Simulation summary

Sn₃BiSb₅Te₁₂, two-dimensional structure; PBE0@PBE; electron affinity 3.9 eV
ordered MoS₀.₂₅Se₁.₇₅ (#156), -1% biaxial strain in the (0001) plane; GFN1-xTB (tight binding) (remark: doubtful: it relaxed to a cell whose proportions differ from the given one's by over 8%); cell volume per atom 20 A^3/atom